Simulation summary

crystal  case  theory  remark  result
a-HfO2 with an OH site density of 6.7 sites/nm²  reaction O-H* + HfCl4 → O-HfCl3* + HCl at a full inhibitor layer of FC6H4NH2 (bound by FC6H4NH2 + OH* → C6H5NF* + H2O; 3.3 per nm²), less one molecule per cell,, 1.19 nm² supercell  ωB97M-V//r²SCAN+rVV10  not checked against measurements; one patch of a glass that a learned potential made  transition-state energy relative to the separated reactants -1.27 eV; reaction barrier from the adsorbed state 1.76 eV; increase in TS energy caused by the inhibitor, relative to the uninhibited surface, each at its best site 0.34 eV; reaction energy with the products still adsorbed, referenced to the separated reactants -1.59 eV; overall reaction energy, separated reactants to separated products -1.42 eV
bare TiN(100) surface  reaction [C3H7O]* + MoO2Cl2 → Cl* + [C3H7O]MoO2Cl at a full inhibitor layer of isopropanol (bound by iPrOH → C3H7O* + ½ H2; 5.0 per nm²), 1.78 nm² supercell  r²SCAN+rVV10  not checked against measurements; in the adsorbed product the ligand only bridges to the surface  reaction energy with the products still adsorbed, referenced to the separated reactants -0.29 eV